adsorbate-free (111) surface of CoSi₂ with Si/Co/Si as its top three atomic layers, Si atom (in CH3Cl2Si; bonded to C and 2 Cl, and to Co of the surface) of reacted SiMeCl3 (split into CH3Cl2Si (on Co and Si) and Cl (on Co and Si)), surface concentration Γ = 0.91 nm⁻²
functional: r2SCAN+rVV10
remark: other products may be lower
Si–C bond length: 1.86 Å
smallest bond length d(Si–Cl): 2.10 Å
longest Si–Cl bond length: 2.27 Å
silicon–cobalt bond distance to the surface: 2.23 Å
height above the topmost non-hydrogen atom of the adsorbate-free surface: 1.8 Å